Computed values

Compound  Space group  Functional  Volume [Å³ per atom]
Zn3CdS3Se  Amm2  Stillinger-Weber (force field)  22
trigonal InGa3Al2N6  P3m1  PET-OMAD-S (machine-learned potential)  12